First-principles data

Task: estimate the LDA result for MoRuAl (I4mm) (remark: doubtful: it includes the strain energy of another functional's geometry).
Answer: formation energy from the elements -0.37 eV per atom

Task: estimate the r²SCAN+D3(BJ) result for Ra2GeO4 (I4/mmm).
Answer: formation energy from the elements -2.49 eV per atom

Task: estimate the r2SCAN result for Al₅Ni (P4/mmm).
Answer: formation energy from the elements -0.21 eV per atom

Q: What does r²SCAN+D3(BJ) give for Sn₂HfS₂Te₄ (Cm) (remark: doubtful: it includes the strain energy of another functional's geometry)?
A: The formation energy from the elements is -0.57 eV per atom.

Task: estimate the HSE06 result for ZnRhSr (P4/nmm) (remark: doubtful: it includes the strain energy of another functional's geometry).
Answer: formation energy from the elements -0.47 eV per atom

Q: What does r2SCAN give for Al₂Pd₇Sr₃ (R3̄m)?
A: The formation energy from the elements is -0.78 eV per atom.

Q: What does r2SCAN give for La3Y2 (R-3m)?
A: The formation energy from the elements is 0.02 eV per atom.

Task: estimate the PET-OMat-S (machine-learned potential) result for Pb5Se4Te (I4/mmm).
Answer: formation energy from the elements -0.52 eV per atom

Q: What does optB88-vdW give for CaCu4Zn2 (I4/mmm) (remark: doubtful: it includes the strain energy of another functional's geometry)?
A: The formation energy from the elements is -0.17 eV per atom.

Q: What does PBEsol give for BaMg2Au4Zn (R-3m)?
A: The formation energy from the elements is -0.51 eV per atom.

Q: What does LDA give for Ni6CoPt (P-6m2) (remark: doubtful: it includes the strain energy of another functional's geometry)?
A: The formation energy from the elements is 0.03 eV per atom.

Task: estimate the rVV10 result for SnPd₅Te₂ (I4/mmm).
Answer: formation energy from the elements -0.38 eV per atom